DFT results

HSE06 on r²SCAN+rVV10 geometries run on 1L-SnSe2 on polar 1L-Al2Se3 (α-In2Se3 type), 1×1 on 1×1 cells, the polar layer strained to fit, as the polar layer's dipole switches from away from SnSe2 to toward it (remark: not checked against measurements) finished: change in ΔEV (EV of SnSe2 minus EV of the polar layer) = -1.869 eV, variation of the conduction band offset (CBO), taken as SnSe2 minus the polar layer = -1.803 eV, Δ[⟨φ⟩(SnSe2 atoms) − ⟨φ⟩(polar-layer atoms)] = 1.851 V
HSE06 on r²SCAN+rVV10 geometries run on 1L-ZrS2 on polar 1L-CuBiP2S6, √3×√3 on 1×1 cells, rotated by 30°, the polar layer strained to fit, as the polar layer's dipole switches from away from ZrS2 to toward it (remark: not checked against measurements) finished: change in ΔEV (EV of ZrS2 minus EV of the polar layer) = -0.382 eV, Δ[⟨φ⟩(ZrS2 atoms) − ⟨φ⟩(polar-layer atoms)] = 0.390 V